Simulation summary

Task: estimate the HSE06-D3(BJ)//r2SCAN+rVV10 result for the ligand transfer F* + SiHCl(CH3)2 → Cl* + SiHF(CH3)2, which hands Cl to a top Pb atom (originally bonded to 7 F) on β-PbF₂(111) slab (1.35 nm^2 surface supercell) (remark: r2SCAN+rVV10 missed its lab check on barriers; may include a rearrangement of the surface).
Answer: reverse activation energy from the adsorbed products 1.05 eV

Task: estimate the r2SCAN result for an O vacancy near the interface of GeO2 on Ge(001) (1.9 Å into the amorphous GeO2 from interface 1, total charge +1, reaction: Ge-H-Ge → Ge-Ge + H on a nearby anion) (remark: one path at one site in one model; the products have a lower arrangement; not checked against measurements).
Answer: reverse barrier 2.34 eV and ΔE_rxn -0.76 eV

Q: What does RPBE//r2SCAN+rVV10 give for the reaction F* + SiMe3* → SiMe3F (ligand's removal by a reducing agent's fragment; following SiMe3F → SiMe3* + F*; the grafted Si is bonded to one Ir of the surface) on pristine Ir(111) surface (periodic surface cell, 1.02 nm²) (remark: not checked against measurements; other bonds change too)?
A: The reverse activation energy from the adsorbed products is 0.99 eV.

Q: What does HSE06+D3(BJ) give for a regular O atom near the interface of amorphous Al2O3 on SnO(001) (6.0 Å into the amorphous Al2O3 from interface 1, total charge +1, reaction: O-H → H on another O, sought towards the channel's middle) (remark: one path at one site in one model; the products have a lower arrangement; not checked against measurements)?
A: The reverse barrier is 0.14 eV and the ΔE_rxn is 0.49 eV.

Task: estimate the r2SCAN result for an interfacial Si dangling bond (C₃ back-bonds) at nitrided SiO₂ on polar 4H-SiC (0.7 Å into the 4H-SiC from interface 1, the Si face, (0001), of 4H-SiC against nitrided SiO2, total charge 0, reaction: Si• + H2S → Si-SH + H) (remark: one path at one site in one model; the bonds that change differ from those named; the end was held apart, and is no minimum; a doubtful saddle; no saddle lies above both ends; not checked against measurements).
Answer: reverse barrier 0.00 eV

Task: estimate the rev-vdW-DF2//r2SCAN+rVV10 result for the reaction N-H* + Si(nPr)Cl3 → N-Si(nPr)Cl2* + HCl (first ligand exchange) on β-Si₃N₄(0001) bearing 6.0 NH₂ groups and 6.0 NH groups per nm² (periodic surface cell, 1.50 nm²) (remark: r2SCAN+rVV10 missed its lab check on barriers; other bonds change too).
Answer: backward barrier, largest climb from a minimum to a saddle 1.20 eV

Task: estimate the HSE06-D3(BJ)//r2SCAN+rVV10 with a ωB97M-V cluster correction result for the etch step (*O)3SiF + HF(g) + NH3(g) → (*O)2SiF2 + *OH + NH3(g) (HF breaking the Si-O back bond, with NH3 as the proton's relay) on α-cristobalite SiO₂(101) with a surface fluorine density of 4.9 nm⁻² (supercell cross-section 1.63 nm²) (remark: r2SCAN+rVV10 missed its lab check on barriers; a higher saddle may lie on the way; the saddle covers only a later part of the step; the saddle covers only part of the step).
Answer: reverse activation energy relative to the adsorbed products 0.48 eV

Task: estimate the r2SCAN+rVV10 result for the etch step CCl4(g) → CCl3 (on 1 Ru) + Cl (on 1 Ru), where the CCl3 is held only through its Cl, with no bond from its C to the surface (CCl4 breaking its C-Cl bond) on RuO₂(110) at zero adsorbate coverage (1.18 nm^2 surface supercell) (remark: not checked against measurements; a far lower form of the product probably exists; r2SCAN+rVV10's magnetism here may be an artefact).
Answer: reverse barrier 0.04 eV

Task: estimate the LC-ωPBE result for a Ge dangling-bond centre with two Ge and one Si neighbours near the interface of SiO₂ and relaxed Si₀.₂₅Ge₀.₇₅(001) (0.5 Å into the Si0.25Ge0.75 from interface 2, total charge 0, reaction: Ge• + H2O → Ge-OH + H) (remark: one path at one site in one model; the released atom ends up bonded, not free; an end point may not be fully relaxed; more than one step, with one saddle converged; the path dips below its end; not checked against measurements).
Answer: reverse barrier 0.29 eV

Q: What does HSE06 give for a Ga dangling bond with two Sb and one O back-bond near the Al₂O₃/Ga-terminated GaSb(001) interface (0.2 Å into the GaSb from interface 1, the upper cation-terminated (001) face of GaSb against Al2O3, total charge 0, reaction: Ga• + H2O → Ga-OH + H) (remark: one path at one site in one model; the released atom ends up bonded, not free; more than one step, with one saddle converged; the products have a lower arrangement; not checked against measurements)?
A: The reverse barrier is 0.88 eV.

Task: estimate the RPBE result for a vacant oxygen site near the boundary between the Al₂O₃ overlayer and indium-terminated InAs(001) (0.4 Å into the amorphous Al2O3 from interface 1, the upper cation-terminated (001) face of InAs against Al2O3, total charge 0, reaction: the O vacancy + H2 → 2 H on its cations) (remark: one path at one site in one model; the H2 is bound to the site; an end point may not be fully relaxed; may include a change elsewhere in the stack; not checked against measurements).
Answer: reverse barrier 0.76 eV

Q: What does HSE06 give for a Si dangling bond (backed by two Si and one O) near the interface of HfO2/SiO2 on Si(001) (model 2) (0.5 Å into the Si from interface 1, the upper (001) face of Si against SiO2, total charge 0, reaction: Si• + HF → Si-F + H) (remark: one path at one site in one model; the released atom ends up bonded, not free; an end point may not be fully relaxed; not checked against measurements)?
A: The reverse barrier is 2.98 eV.